Calculated properties

With r²SCAN, we obtain for the tetragonal KNa2BN2 (110) surface (space group I4/mmm) (top layer a half layer of Na, then KBN2) a depth of empty surface states below the conduction band minimum of 1.36 eV and a direction-averaged surface stress (tensile positive) of -0.1 N/m.
With r2SCAN+rVV10, we obtain for rhombohedral PaOTeBr (space group R3m) a single-layer electron affinity of 4.90 eV, a geometric thickness of one layer (without vdW radii) of 4.30 Å, a monolayer strain on release from the crystal of 0.0 %, a layer-to-layer distance in the crystal of 7.54 Å and a nearest atom-pair distance across the interlayer gap of 3.93 Å.
With r2SCAN with HSE06 band edges, we obtain for substitutional O on the P site (OP) in monoclinic Be2Ge2AsP3 (space group C2) (crystallographic site 2b, atomic coordinates (0, 0.78, 0.5)) a trap level Et − Ev (+/0) of 0.23 eV, a trap depth Ec − Et (+/0) of 1.25 eV, a trap level Et − Ev (0/−) of 0.87 eV and a trap depth Ec − Et (0/−) of 0.61 eV.
With r2SCAN with HSE06 band edges, we obtain for Nb on Cu's site in Cu3NbSe2S2 (space group Cmm2) (site 2a at 0 0 0) a zero-phonon line for electron capture in charge state +1 of 1.20 eV, a relaxation energy for electron capture in charge state +1 of 0.05 eV, an emission maximum assuming radiative electron capture by a center of charge +1 of 1.14 eV and a photoluminescence linewidth at 300 K for recombination of a conduction-band electron with the defect in charge state +1 of 0.13 eV.